Q: What does r2SCAN meta-GGA give for CuScSi2O6 in R32?
A: The CBM effective mass is 0.89 m0.

Task: estimate the r2SCAN meta-GGA result for tetragonal Ba1 Ca3 La1 Sr1 in I4/mmm, No. 139.
Answer: cell volume per atom 47.5 Å3/atom

Task: estimate the DFT (PBEsol) result for monoclinic Al1 B2 Ga1 N4 in Pm, No. 6 (+1.5% biaxial strain in the (010) plane).
Answer: theoretical lowest direct bandgap 3.651 eV

Task: estimate the LAK result for trigonal Co1 Cu2 Ni3 in P3m1, No. 156.
Answer: total magnetic moment per atom 0.65 μB/atom